HISS+SOC run on La2AuGe [Fm-3m], (110) surface, 10.5 Å film finished: calculated band gap E_g = 0.00 eV
r²SCAN+D3(BJ) run on MoW2O8 [Amm2], Nb substituting for W (7-fold site), 1 in 6 finished: average DOS within approximately ±0.4 eV of the Fermi level = 0.215 states/eV per atom
PET-MAD-S 1.6 (machine-learned potential) run on HfZrSnSe6, Ta_{Zr} in a sheet, 1 in 4 finished: ΔE_sub = 1.71 eV
HSEsol run on monoclinic Na2CrF4 [No. 14] finished: largest single-site spin moment (m_max) = 3.720 μB